formula, case, functional, remark, d(Mo–H) of the new bond in the product [Å]
"TiN(111), with a full layer of O in the places of the next N, and H on one O in three, carrying the product of O-H* + MoOCl4 → O-MoOCl3* + HCl", "reaction MoOCl3* + H2 → MoHOCl2* + HCl, 0.93 nm² cell", r2SCAN+rVV10, the precursor's own reaction is doubtful; the reference surface relaxed to a lower form, 1.70
"Si(100)-(2×1), with one H on each dimer atom, carrying the product of Mo(cht)(CO)3 → Mo(cht)(CO)2* + CO", "reaction Mo(cht)(CO)2* + H2 → Mo(cht)(CO)(H2)* + CO, 1.18 nm² cell", r2SCAN+rVV10, -, 1.82